{"compound": "gas-phase dissociative ionization e⁻ + Pt(CO)3(py) → Pt(CO)2(py)⁺ + CO + 2 e⁻", "system": "py: pyridine", "method": "r2SCAN-D4//ωB97X-D3(BJ)", "remark": "not checked against measurements", "thermochemical threshold at 0 K [eV]": 8.01}